vacancy of P beside a vacancy of P in the same plane in free-standing monolayer phosphorene by HSE06 (remark: depends on the cell's size; not checked against measurements) => formation energy when neutral (from black P) 1.51 eV, formation energy when neutral (with P from the monolayer itself) 1.53 eV